DFT results

Compound & Symmetry & System & Method & Energy of substitution [eV] \\
\hline
Sr6SeTe5 & C2/m & I substituting for Te (site 1 of 3), 1 in 15 & MACE-MPA-0+D3(BJ) (machine-learned potential) & 0.1 \\
SnCuAg2 & P4/mmm, No. 123 & Mn-for-Cu substitution (Mn_Cu), sublattice concentration 1/8 & MACE-MPA-0 (machine-learned potential) & 0.1 \\